Calculated properties

| Compound | Space group | System | Method | Remark | net magnetization [μB per atom] |
|---|---|---|---|---|---|
| Mn2Al2PbSi | P4mm | - | MS2 | - | 0.56 |
| manganese sulfide | I-4m2 | +2% biaxial strain parallel to (001), zero out-of-plane strain | HSE06 | - | 0.00 |
| AgMnF5 | Immm | - | PBE+U | - | 0.43 |
| La3FeAl2O9 | P4/mmm | at p = 8 GPa | PBEsol | doubtful: the k-mesh, or the interpolation on it, may be too coarse | 0.16 |